- Mo [Im-3m], solute Mn on the (110) surface, unreconstructed, with the step along [1-11], on the vicinal (5 4 -1) surface with terraces 11.5 Å wide, one Mn per 8.1 Å of step, with Mn as an adatom on the terrace: DFT-PBEsol height above the unrelaxed terrace 1.82 Å, shortest Mn-Mo distance 2.46 Å
- Ru [P6_3/mmc, no. 194], Ag impurity on the (0001) surface, Ag terrace adatom in the hcp position, close-packed type A step with a fourfold microfacet, unreconstructed (01-19) vicinal slab, step types alternating between A and B, terraces of mean width 10.5 Å, 8.1 Å of step length per Ag atom: DFT-PBEsol height above the unrelaxed terrace 2.15 Å, shortest Ag-Ru distance 2.70 Å
- Cu [Fm-3m], solute In on the (100) surface, unreconstructed, with the step along [011], on the vicinal (9 -1 1) surface with terraces 11.4 Å wide, one In per 7.6 Å of step, with In in place of a top-layer Cu atom in the terrace's middle: DFT-PBEsol height above the unrelaxed terrace 0.47 Å, shortest In-Cu distance 2.62 Å